Simulation summary

Formula  Symmetry  Case  Functional  Remark  Result
SiHI* dissociation to SiH* + I* over the Ru/Si-terminated CsCl-type RuSi(110) slab  -  -  harmonic transition-state theory on rev-vdW-DF2  this method missed its lab check on barriers; the saddle is mainly another motion than the bond's breaking  decadic logarithm of the forward rate coefficient in s⁻¹ at 200 °C 11.8; decadic logarithm of the forward rate coefficient in s⁻¹ at 300 °C 11.9; decadic logarithm of the forward rate coefficient in s⁻¹ at 400 °C 11.9; log10(k_rev/s⁻¹) at 300 °C, per site at unit coverages 9.4
Ag  Fm-3m  B step (close-packed, with a triangular microfacet) on the (111) surface, unreconstructed, one layer high, from the vicinal (775) surface with terraces 15.7 Å wide  DFT (PBEsol)  such dipoles came out smaller than the few measured ones  step-edge dipole p_step per unit cell along the step (positive if the work function drops) 0.118 D
O atom transfer from adsorbed CH3O to the Al-terminated θ-CuAl2(001) surface, leaving CH3*  -  -  r2SCAN+rVV10//rev-vdW-DF2  not checked against measurements  reaction energy for separately adsorbed reactants and products -1.40 eV
Ir(CH2CHCH2)(CO)3/Al(CH3)2Cl/H2 thermal ALD of IrAl (dosed in that order) on Al/Ir-terminated IrAl(110)  -  doses: 10 Pa for 2 s then 100 Pa for 10 s then 100 Pa for 10 s, with 5 s purges  a mean-field microkinetic model on rev-vdW-DF2 (worse than guessing on published processes)  this model missed its lab check; growth from the precursor alone may be false; the model has no sink for the precursor's carbon, so any that stays limits growth; by-products leave only because the model's crowding weakens their binding; self-limited growth  net Al growth per cycle at 200 °C 4.2 atoms/nm²; net Ir growth per cycle at 200 °C 4.0 atoms/nm²; net Al growth per cycle at 300 °C 4.9 atoms/nm²; net Ir growth per cycle at 300 °C 4.5 atoms/nm²; net Al growth per cycle at 400 °C 26 atoms/nm²; net Ir growth per cycle at 400 °C 25 atoms/nm²